Q: What does DFT (LDA) give for perovskite SrTiO3 with 4 Sr replaced by Ca in a supercell of 8 formula units (one quasi-random cell, (110) film at +2% biaxial strain, space group P1, pseudocubic axes a ≤ b) (remark: not checked against measurements; the perovskite cell's tilts and polarity may come from its cation order; for one orientation of the dopants; omits the quantum motion that keeps real SrTiO3 non-polar; includes local shifts around the defects)?
A: The mean polar displacement of Ti along a is 0.042 Å, the mean polar displacement of Ti along b is 0.140 Å and the mean polar displacement of Ti along c is 0.044 Å.

Task: estimate the DFT (LDA) result for a rutile cell of 8 TiO2 formula units in which silicon replaces 1 of the titanium atoms ((110) film clamped to the lattice of MoO2, space group Cm, the ideal rutile cell's axes a ≤ b) (remark: not checked against measurements; for one orientation of the dopants; undoped rutile TiO2 comes out much too soft; includes local shifts around the defects).
Answer: mean polar displacement of Ti along a 0.026 Å, mean polar displacement of Ti along b 0.026 Å and mean polar displacement of Ti along c 0.007 Å

Q: What does DFT (PBEsol) give for perovskite SrTiO3 with 1 Ba for Sr in 4 formula units ((110) film at 0% biaxial strain, space group Pm, pseudocubic axes a ≤ b) (remark: not checked against measurements; for one orientation of the dopants; omits the quantum motion that keeps real SrTiO3 non-polar; includes local shifts around the defects)?
A: The mean polar displacement of Ti along a is 0.066 Å, the mean polar displacement of Ti along b is 0.066 Å and the mean polar displacement of Ti along c is 0.061 Å.

Q: What does DFT (PBEsol) give for rutile TiO2 with 2 Al for Ti and 1 O vacancy in 8 formula units (lowest arrangement found, (101) film clamped to the lattice of SnO2, space group P1, the ideal rutile cell's axes) (remark: not checked against measurements; undoped rutile TiO2 comes out much too soft; includes local shifts around the defects)?
A: The mean polar displacement of Ti along a is 0.106 Å, the mean polar displacement of Ti along b is 0.072 Å and the mean polar displacement of Ti along c is 0.070 Å.

Task: estimate the DFT (LDA) result for perovskite SrTiO3 with 1 Sr replaced by Ba in a supercell of 4 formula units ((111) film clamped to the lattice of SrRuO3, space group Pm, pseudocubic axes a ≤ b ≤ c) (remark: not checked against measurements; functionals disagree on how polar it is; for one orientation of the dopants; its symmetry isn't settled; omits the quantum motion that keeps real SrTiO3 non-polar; includes local shifts around the defects).
Answer: mean polar displacement of Ti along a 0.006 Å, mean polar displacement of Ti along b 0.031 Å and mean polar displacement of Ti along c 0.031 Å

Task: estimate the r2SCAN+rVV10 result for neodymium- and tantalum-doped TiO2 anatase (1 Nd and 1 Ta in place of titanium in 8 formula units) (lowest arrangement found, stress-free, space group P1, the ideal anatase cell's axes a ≤ b) (remark: not checked against measurements; includes local shifts around the defects).
Answer: mean polar displacement of Ti along a 0.026 Å, mean polar displacement of Ti along b 0.003 Å and mean polar displacement of Ti along c 0.075 Å

Q: What does DFT (PBEsol) give for perovskite-structured SrTiO3 ((110) film clamped to the lattice of SrIrO3, space group Cc, pseudocubic axes a ≤ b) (remark: not checked against measurements; omits the quantum motion that keeps real SrTiO3 non-polar)?
A: The mean polar displacement of Ti along a is 0.045 Å, the mean polar displacement of Ti along b is 0.045 Å and the mean polar displacement of Ti along c is 0.093 Å.

Task: estimate the DFT (LDA) result for rutile TiO2 with 1 Ca for Ti and 1 O vacancy in 8 formula units (lowest arrangement found, stress-free, space group Cm, the ideal rutile cell's axes a ≤ b) (remark: not checked against measurements; undoped rutile TiO2 comes out much too soft; includes local shifts around the defects).
Answer: mean polar displacement of Ti along a 0.011 Å, mean polar displacement of Ti along b 0.011 Å, mean polar displacement of Ti along c 0.002 Å and ionic polarization from formal charges 0.8 μC/cm²

Task: estimate the r2SCAN+rVV10 result for Bi-substituted rutile TiO2 (12-f.u. supercell, 2 Bi_Ti, 1 oxygen vacancy) (lowest arrangement found, stress-free, space group Pm, the ideal rutile cell's axes a ≤ b) (remark: not checked against measurements; the rutile cell is partly reconstructed; the rutile cell can't hold a distortion that may lower it; functionals disagree on whether it's polar; its symmetry isn't settled; undoped rutile TiO2 comes out much too soft; includes local shifts around the defects).
Answer: mean polar displacement of Ti along a 0.066 Å, mean polar displacement of Ti along b 0.066 Å and mean polar displacement of Ti along c 0.043 Å

Q: What does DFT (PBEsol) give for perovskite CaTiO3 ((001) film clamped to the lattice of SrMoO3, space group Pmn21, pseudocubic axes a ≤ b) (remark: not checked against measurements)?
A: The mean polar displacement of Ti along a is 0.153 Å, the mean polar displacement of Ti along b is 0.153 Å and the mean polar displacement of Ti along c is 0.000 Å.

Task: estimate the DFT (LDA) result for (Sc + Mo)-doped rutile TiO2 (8-f.u. cell, Ti sites substituted with 2 Sc and 1 Mo) (lowest arrangement found, stress-free, space group Imm2, the ideal rutile cell's axes a ≤ b) (remark: not checked against measurements; undoped rutile TiO2 comes out much too soft; includes local shifts around the defects).
Answer: mean polar displacement of Ti along a 0.038 Å, mean polar displacement of Ti along b 0.038 Å and mean polar displacement of Ti along c 0.000 Å

Q: What does r2SCAN+rVV10 give for perovskite-structured SrTiO3 ((110) film clamped to the lattice of SrNbO3, space group Cc, pseudocubic axes a ≤ b) (remark: not checked against measurements; omits the quantum motion that keeps real SrTiO3 non-polar)?
A: The mean polar displacement of Ti along a is 0.083 Å, the mean polar displacement of Ti along b is 0.083 Å and the mean polar displacement of Ti along c is 0.140 Å.

Task: estimate the DFT (PBEsol) result for rutile TiO2 with 2 Al for Ti and 1 O vacancy in 12 formula units (one quasi-random cell, stress-free, space group P1, the ideal rutile cell's axes a ≤ b) (remark: not checked against measurements; undoped rutile TiO2 comes out much too soft; includes local shifts around the defects).
Answer: mean polar displacement of Ti along a 0.010 Å, mean polar displacement of Ti along b 0.011 Å and mean polar displacement of Ti along c 0.031 Å

Q: What does DFT (LDA) give for perovskite SrTiO3 with 1 La for Sr and 1 Al for Ti in 4 formula units (lowest arrangement found, (001) film at -2% biaxial strain, space group P2, pseudocubic axes a ≤ b) (remark: not checked against measurements; for one orientation of the dopants; omits the quantum motion that keeps real SrTiO3 non-polar; includes local shifts around the defects)?
A: The mean polar displacement of Ti along a is 0.000 Å, the mean polar displacement of Ti along b is 0.000 Å, the mean polar displacement of Ti along c is 0.006 Å and the ionic polarization from formal charges is 0.4 μC/cm².

Task: estimate the r2SCAN+rVV10 result for rutile TiO2 with 2 Bi for Ti and 1 O vacancy in 8 formula units (lowest arrangement found, stress-free, space group Cm, the ideal rutile cell's axes a ≤ b) (remark: not checked against measurements; undoped rutile TiO2 comes out much too soft; includes local shifts around the defects).
Answer: mean polar displacement of Ti along a 0.112 Å, mean polar displacement of Ti along b 0.112 Å and mean polar displacement of Ti along c 0.100 Å

Task: estimate the r2SCAN+rVV10 result for a SrTiO3–CaTiO3 perovskite superlattice with (001) orientation (1 and 1 cation planes in turn, stress-free, space group Pmc21, pseudocubic axes a ≤ b) (remark: not checked against measurements; omits the quantum motion that keeps real SrTiO3 non-polar).
Answer: mean polar displacement of Ti along a 0.065 Å, mean polar displacement of Ti along b 0.065 Å and mean polar displacement of Ti along c 0.000 Å

Task: estimate the DFT (LDA) result for zinc- and antimony-doped TiO2 anatase (1 Zn and 2 Sb in place of titanium in 8 formula units) (lowest arrangement found, stress-free, space group P2, the ideal anatase cell's axes a ≤ b) (remark: not checked against measurements; includes local shifts around the defects).
Answer: mean polar displacement of Ti along a 0.012 Å, mean polar displacement of Ti along b 0.012 Å, mean polar displacement of Ti along c 0.000 Å and ionic polarization from formal charges 1.8 μC/cm²

Task: estimate the r2SCAN+rVV10 result for perovskite SrTiO3 with 1 Mg substituting for Ti and 1 O vacancy per 4 formula units (lowest arrangement found, stress-free, space group Pm, pseudocubic axes a ≤ b ≤ c) (remark: not checked against measurements; omits the quantum motion that keeps real SrTiO3 non-polar; includes local shifts around the defects).
Answer: mean polar displacement of Ti along a 0.006 Å, mean polar displacement of Ti along b 0.000 Å and mean polar displacement of Ti along c 0.111 Å

Q: What does DFT (LDA) give for rutile TiO2 with 1 Mg for Ti and 1 O vacancy in 8 formula units (lowest arrangement found, (110) film at -2% biaxial strain, space group Cm, the ideal rutile cell's axes a ≤ b) (remark: not checked against measurements; for one orientation of the dopants; undoped rutile TiO2 comes out much too soft; includes local shifts around the defects)?
A: The mean polar displacement of Ti along a is 0.007 Å, the mean polar displacement of Ti along b is 0.007 Å and the mean polar displacement of Ti along c is 0.090 Å.

Q: What does DFT (PBEsol) give for perovskite SrTiO3 with 1 Ti replaced by Zr in a supercell of 4 formula units ((001) film at -2% biaxial strain, space group P4, pseudocubic axes a ≤ b) (remark: not checked against measurements; for one orientation of the dopants; omits the quantum motion that keeps real SrTiO3 non-polar; includes local shifts around the defects)?
A: The mean polar displacement of Ti along a is 0.000 Å, the mean polar displacement of Ti along b is 0.000 Å and the mean polar displacement of Ti along c is 0.109 Å.

Task: estimate the r2SCAN+rVV10 result for perovskite CaTiO3 with 1 Ti replaced by Zr in a supercell of 8 formula units (stress-free, space group P1, pseudocubic axes a ≤ b ≤ c) (remark: not checked against measurements; includes local shifts around the defects).
Answer: mean polar displacement of Ti along a 0.001 Å, mean polar displacement of Ti along b 0.041 Å and mean polar displacement of Ti along c 0.046 Å

Task: estimate the DFT (PBEsol) result for the 4-formula-unit perovskite SrTiO3 cell containing 1 La and 1 Li in place of Sr atoms (lowest arrangement found, stress-free, space group Cm, pseudocubic axes a ≤ b ≤ c) (remark: not checked against measurements; omits the quantum motion that keeps real SrTiO3 non-polar; includes local shifts around the defects).
Answer: mean polar displacement of Ti along a 0.000 Å, mean polar displacement of Ti along b 0.120 Å and mean polar displacement of Ti along c 0.128 Å

Task: estimate the DFT (LDA) result for Sc-substituted rutile TiO2 (8-f.u. supercell, 2 Sc_Ti, 1 oxygen vacancy) (lowest arrangement found, (110) film clamped to the lattice of RuO2, space group Imm2, the ideal rutile cell's axes a ≤ b) (remark: not checked against measurements; for one orientation of the dopants; undoped rutile TiO2 comes out much too soft; includes local shifts around the defects).
Answer: mean polar displacement of Ti along a 0.068 Å, mean polar displacement of Ti along b 0.068 Å, mean polar displacement of Ti along c 0.000 Å and ionic polarization from formal charges 11.1 μC/cm²

Task: estimate the r2SCAN+rVV10 result for perovskite-structured PbTiO3 ((001) film at -1% biaxial strain, space group P4mm, pseudocubic axes a ≤ b) (remark: not checked against measurements; functionals give different space groups).
Answer: mean polar displacement of Ti along a 0.000 Å, mean polar displacement of Ti along b 0.000 Å and mean polar displacement of Ti along c 0.274 Å